{"formula": "clean Cu(111) surface", "case": "reaction C8H18O3P* + H2O → OctPO3H2 + OH* at a full inhibitor layer of octylphosphonic acid (bound by OctPO3H2 → PC8H18O3* + ½ H2; 5.4 per nm²), 1.48 nm² surface unit cell, gas-phase pressure of 10 Pa", "xc": "transition-state theory on rev-vdW-DF2//r2SCAN+rVV10", "remark": "r2SCAN+rVV10 missed its lab check on layers' densities and losses; a higher saddle may lie on the way; an unconfirmed saddle; includes a rearrangement of the surface; other bonds change too; with estimated vibrations", "log10(net TOF / s⁻¹) at 150 °C, without competing reactions": -6.3, "log10(net TOF / s⁻¹) at 250 °C, without competing reactions": -4.9, "log10(net TOF / s⁻¹) at 350 °C, without competing reactions": -4.1, "log10(net TOF / s⁻¹) at 450 °C, without competing reactions": -3.5}
{"formula": "amorphous Si3N4 with 4.3 NH2 and 4.3 NH per nm², carrying the product of N-H* + CoCp2 → N-Co(C5H5)* + CpH", "case": "reaction Co(C5H5)* + H2 → CoH(C5H5)* + H* (with that H on an atom that held the fragment), 1.16 nm² periodic slab model", "xc": "HSE06-D3(BJ)//r2SCAN+rVV10", "remark": "not checked against measurements; a bond of the adsorbed molecule is much longer than in the gas; includes a rearrangement of the surface; its edge-sharing tetrahedra may be unusually reactive; one patch of a glass that a learned potential made; the precursor's own reaction is doubtful; the reference surface relaxed to a lower form; the slab has a lower form", "reaction barrier from the adsorbed state [eV]": 0.67}